DFT results

Compound, Space group, Method, Calculated offset of the smallest direct gap above Eg from the modified Becke–Johnson (mBJ) potential [eV]
Cd2 Nb1 O7 Sb1, Ima2, mBJ, 0.10